Crystal  Symmetry  Method  Result
Ca₂TiPd₃As₄  No. 115  r²SCAN+SOC  Ti orbital magnetic moment (spin quantization axis along a) -0.009 μ_B
MnSe  No. 129  r²SCAN+SOC  μ_orb of Mn (spins ∥ c) 0.021 μ_B; Mn orbital magnetic moment (spin quantization axis along a) 0.014 μ_B
Rh₂CrSb  No. 139  r²SCAN+SOC  μ_orb of Cr (spins ∥ c) 0.019 μ_B; μ_orb of Sb (spins ∥ c) 0.002 μ_B; Cr orbital magnetic moment (spin quantization axis along a) 0.009 μ_B; Sb orbital magnetic moment (spin quantization axis along a) 0.003 μ_B
Ti₅NbCo₆  No. 71  r²SCAN+SOC  μ_orb of Nb (spins ∥ c) -0.016 μ_B; Nb orbital magnetic moment (spin quantization axis along a) -0.012 μ_B
MnRh4Ga3  R-3m  r²SCAN+SOC  μ_orb of Mn (spins ∥ c) 0.018 μ_B; Mn orbital magnetic moment (spin quantization axis along a) 0.020 μ_B
C₂₆H₃₂Cl₂MnN₄O₂  No. 2  r²SCAN+SOC  μ_orb of Mn (spins ∥ [1 0.09 0.26]) 0.004 μ_B; μ_orb of Mn (spins ∥ [0.02 1 0.26]) 0.003 μ_B
MnAl₂Te₄  No. 111  r²SCAN+SOC  μ_orb of Mn (spins ∥ c) 0.018 μ_B; Mn orbital magnetic moment (spin quantization axis along a) 0.030 μ_B
Zr2Mo3Mn  R-3m  r²SCAN+SOC  μ_orb of Zr (spins ∥ c) -0.014 μ_B; μ_orb of Mn (spins ∥ c) -0.015 μ_B; Zr orbital magnetic moment (spin quantization axis along a) -0.009 μ_B; Mn orbital magnetic moment (spin quantization axis along a) -0.006 μ_B
Hf₂Mn₃Si  No. 12  r²SCAN+SOC  μ_orb of Hf (spins ∥ [0.47 0 1]) -0.034 μ_B; orbital magnetic moment of hafnium with spins along the b axis -0.035 μ_B
Ti₄FeRh₅  No. 123  r²SCAN+SOC  μ_orb of Fe (spins ∥ c) 0.051 μ_B; Fe orbital magnetic moment (spin quantization axis along a) 0.055 μ_B
Mn₅Co₆Ru  No. 65  r²SCAN+SOC  orbital magnetic moment of ruthenium with spins along the b axis 0.013 μ_B; μ_orb of Ru (spins ∥ c) 0.009 μ_B
Zr₃Co₂PtAl₃  No. 189  r²SCAN+SOC  μ_orb of Co (spins ∥ c) 0.043 μ_B
CrTa₃S₆  No. 182  r²SCAN+SOC  μ_orb of Cr (spins ∥ c) 0.004 μ_B; Cr orbital magnetic moment (spin quantization axis along a) 0.014 μ_B
MnRh₃Al₄  No. 47  r²SCAN+SOC  Mn orbital magnetic moment (spin quantization axis along a) 0.009 μ_B; μ_orb of Mn (spins ∥ c) 0.027 μ_B
FePt₂  No. 63  r²SCAN+SOC  orbital magnetic moment of iron with spins along the b axis 0.068 μ_B; Fe orbital magnetic moment (spin quantization axis along a) 0.070 μ_B
Sc₂Hf₃Fe₂  No. 12  r²SCAN+SOC  m_orb(Sc) for M ∥ [102] -0.003 μ_B; m_orb(Fe) for M ∥ [102] 0.017 μ_B; orbital magnetic moment of iron with spins along the b axis 0.018 μ_B
YFe₂In  No. 51  r²SCAN+SOC  μ_orb of Y (spins ∥ c) -0.009 μ_B; μ_orb of In (spins ∥ c) 0.002 μ_B; Y orbital magnetic moment (spin quantization axis along a) -0.006 μ_B; In orbital magnetic moment (spin quantization axis along a) -0.003 μ_B
MoFe2Pt  I-4m2  r²SCAN+SOC  μ_orb of Mo (spins ∥ c) 0.020 μ_B; μ_orb of Pt (spins ∥ c) -0.008 μ_B; Mo orbital magnetic moment (spin quantization axis along a) 0.010 μ_B; Pt orbital magnetic moment (spin quantization axis along a) 0.009 μ_B
MnFe₄  No. 69  r²SCAN+SOC  orbital magnetic moment of manganese with spins along the b axis 0.004 μ_B; Mn orbital magnetic moment (spin quantization axis along a) 0.004 μ_B
Rb2LaGdO4  P-3m1  r²SCAN+SOC  Gd orbital magnetic moment (spin quantization axis along a) 0.016 μ_B; μ_orb of Gd (spins ∥ [−0.09 −0.17 1]) 0.019 μ_B
Ti₃Cr₂Ge₃  No. 193  r²SCAN+SOC  μ_orb of Cr (spins ∥ c) -0.008 μ_B; Cr orbital magnetic moment (spin quantization axis along a) -0.010 μ_B
AgCrZrS4  P2/m  r²SCAN+SOC  μ_orb of Cr (spins ∥ [−0.03 0 1]) -0.018 μ_B; orbital magnetic moment of chromium with spins along the b axis -0.019 μ_B
EuMgF₄  No. 63  r²SCAN+SOC  Eu orbital magnetic moment (spin quantization axis along a) 0.004 μ_B; μ_orb of Eu (spins ∥ c) 0.005 μ_B
Sc₂MnIn  No. 123  r²SCAN+SOC  μ_orb of Mn (spins ∥ c) 0.010 μ_B; Mn orbital magnetic moment (spin quantization axis along a) 0.011 μ_B; In orbital magnetic moment (spin quantization axis along a) -0.004 μ_B
CoNi2Pt6  P-1  r²SCAN+SOC  μ_orb of Co (spins ∥ [−0.85 0.21 1]) 0.050 μ_B; μ_orb of Ni (spins ∥ [−0.85 0.21 1]) 0.012 μ_B; μ_orb of Co (spins ∥ [0.48 1 0.01]) 0.059 μ_B; μ_orb of Ni (spins ∥ [0.48 1 0.01]) 0.012 μ_B
La₂FeCo₃Si₄  No. 115  r²SCAN+SOC  m_orb(Fe) for M ∥ [1 1̄ 0] 0.062 μ_B
CrNi₆Au  No. 123  r²SCAN+SOC  μ_orb of Cr (spins ∥ c) 0.002 μ_B; Cr orbital magnetic moment (spin quantization axis along a) 0.009 μ_B
FeIrBr₆  No. 163  r²SCAN+SOC  μ_orb of Br (spins ∥ c) 0.010 μ_B; m_orb(Br) for M ∥ [1 1̄ 0] 0.009 μ_B
TlMgVCl₆  No. 15  r²SCAN+SOC  m_orb(V) for M ∥ [1 0 4̄] -0.036 μ_B
Y₂CoSi₂  No. 12  r²SCAN+SOC  μ_orb of Co (spins ∥ [1 0 −0.22]) 0.055 μ_B; μ_orb of Co (spins ∥ [0.61 0 1]) 0.044 μ_B
MnIr₃Al₂  No. 123  r²SCAN+SOC  μ_orb of Mn (spins ∥ c) 0.048 μ_B; Mn orbital magnetic moment (spin quantization axis along a) 0.050 μ_B
TiV3Fe4  P4/mmm  r²SCAN+SOC  μ_orb of Ti (spins ∥ c) -0.023 μ_B; Ti orbital magnetic moment (spin quantization axis along a) -0.022 μ_B